First-principles data

Task: estimate the HSE06@PBE result for As substituting for O (3-fold site) in ZrGeO4 (F222) (under +1.5% of biaxial strain in the (110) plane (on the ordered crystal's own axes), 1 in 20) (remark: doubtful).
Answer: calculated largest energy gap near the Fermi level 1.793 eV

Q: What does DFT-PBE give for a neutral vacant Ga site (site 1 of 2) in Ga2Al3P4As (Cm, monoclinic) (30-atom cell) (remark: doubtful: the moment doesn't fit the electron count, so bands are partly filled on this k-mesh)?
A: The calculated largest energy gap near the Fermi level is 1.291 eV and the calculated highest occupied to lowest unoccupied eigenvalue gap is 0.000 eV.